Simulation summary

zircon-type hafnium(IV) silicate, Ge-for-Hf substitution / r2SCAN meta-GGA / Bader charge on Ge for defect charge state q = 0: 2.53 e / Bader charge on Ge for defect charge state q = -2: 1.48 e
zinc-blende aluminum monophosphide (F-43m), Ge-for-Al substitution / r2SCAN meta-GGA / Bader charge on Ge for defect charge state q = +1: 0.78 e
wurtzite AlN (P63mc), Ge on Al's site / r2SCAN meta-GGA (remark: this charge state isn't settled) / Bader charge on Ge for defect charge state q = +1: 2.06 e / Bader charge on Ge for defect charge state q = -1: 0.99 e
cubic ordered In0.75Al0.25As (P-43m), Ge-for-In substitution, ordered alloy / r2SCAN+rVV10 / Bader charge on Ge for defect charge state q = +1: 0.56 e
S-site Ge in free-standing 1T-SnS2 single layer / HSE06 hybrid DFT (remark: the same atoms are lower as another defect; such sites, shapes and spins missed their lab check) / Bader partial charge on the Ge atom, cell charge -1: -0.01 e / total spin magnetisation (q = -2): 0.0 Bohr magnetons / distance from Ge to the nearest Sn atom, charge state q = -2: 2.70 angstrom / Bader partial charge on the Ge atom, cell charge -2: 0.07 e
wurtzite BeO (P63mc), Ge on Be's site / r2SCAN meta-GGA / Bader charge on Ge for defect charge state q = -4: -1.36 e
InN(11-20) surface without adsorbates, reaction Ge (adatom) + In (top layer) → Ge (top layer) + In (adatom) (incorporation of an adatom), A = 1.40 nm² per surface cell / r2SCAN+rVV10 / Bader charge of the Ge atom (as an adatom): 0.42 e / Bader charge of the Ge atom (in the top layer): 1.83 e
Si2ON2 (Cmc21), Ge on Si's site / r2SCAN meta-GGA / Bader charge on Ge for defect charge state q = 0: 2.31 e / Bader charge on Ge for defect charge state q = -2: 1.30 e
zinc-blende boron monophosphide (F-43m), Ge-for-B substitution / r2SCAN meta-GGA / Bader charge on Ge for defect charge state q = +1: 0.74 e
3C-carborundum, Ge-for-C substitution / r2SCAN meta-GGA (remark: this charge state isn't settled) / Bader charge on Ge for defect charge state q = +2: -1.50 e
monoclinic diarsenic triselenide (C2/m), Ge-for-Se substitution, at the 4i position with 3 As nearest neighbours at 2.64 Å on average / r2SCAN+rVV10 / Bader charge on Ge for defect charge state q = 0: 0.38 e / Bader charge on Ge for defect charge state q = -2: 0.16 e
2H-molybdenum(IV) selenide (P63/mmc), Ge-for-Mo substitution / r2SCAN+rVV10 / Bader charge on Ge for defect charge state q = +1: 0.92 e / Bader charge on Ge for defect charge state q = 0: 0.94 e / Bader charge on Ge for defect charge state q = -1: 0.94 e / Bader charge on Ge for defect charge state q = -2: 0.94 e
AlN(11-20) surface without adsorbates, reaction Ge (adatom) + Al (top layer) → Ge (top layer) + Al (adatom) (incorporation of an adatom), A = 1.07 nm² per surface cell / r2SCAN+rVV10 / Bader charge of the Ge atom (as an adatom): -0.17 e / Bader charge of the Ge atom (in the top layer): 1.01 e
magnesium aluminium oxide spinel, Ge-for-Mg substitution / r2SCAN meta-GGA / Bader charge on Ge for defect charge state q = +2: 2.47 e / Bader charge on Ge for defect charge state q = 0: 1.37 e
ceria (CeO2) (Fm-3m), Ge on Ce's site / r2SCAN meta-GGA / Bader charge on Ge for defect charge state q = +4: 2.46 e / Bader charge on Ge for defect charge state q = +3: 2.47 e / Bader charge on Ge for defect charge state q = +2: 2.47 e / Bader charge on Ge for defect charge state q = 0: 2.42 e
inverse spinel dizinc stannate (P4122), Ge-for-Zn substitution, 4a site, CN = 6 (O), d_avg = 2.13 Å / r2SCAN meta-GGA / Bader charge on Ge for defect charge state q = +2: 2.50 e
GaN(10-10) surface without adsorbates, neutral Ge atom on Ga's site, A = 1.32 nm² per surface cell / r2SCAN+rVV10 (remark: the reference has a trapped carrier, so it depends on that one's depth) / Bader charge of the Ge atom (in the top atomic layer): 1.47 e / Bader charge of the Ge atom (in the second atomic layer): 2.10 e / Bader charge of the Ge atom (in the third atomic layer): 2.05 e / Bader charge of the Ge atom (in the fourth atomic layer): 2.07 e / Bader charge of the Ge atom (in the sixth atomic layer): 2.07 e
orthorhombic diantimony triselenide (Pnma), Ge-for-Sb substitution, Wyckoff position 4c, coordinated by 6 Se at an average distance of 2.95 Å / r2SCAN+rVV10 / Bader charge on Ge for defect charge state q = +3: 1.01 e / Bader charge on Ge for defect charge state q = -1: 0.72 e
hawleyite (cadmium monosulfide), Ge-for-Cd substitution / r2SCAN meta-GGA (remark: this charge state isn't settled) / Bader charge on Ge for defect charge state q = +2: 1.45 e / Bader charge on Ge for defect charge state q = 0: 0.91 e
zinc telluride, Ge-for-Zn substitution / r2SCAN+rVV10 / Bader charge on Ge for defect charge state q = +2: 0.50 e / Bader charge on Ge for defect charge state q = +1: 0.46 e / Bader charge on Ge for defect charge state q = 0: 0.45 e / Bader charge on Ge for defect charge state q = -2: 0.18 e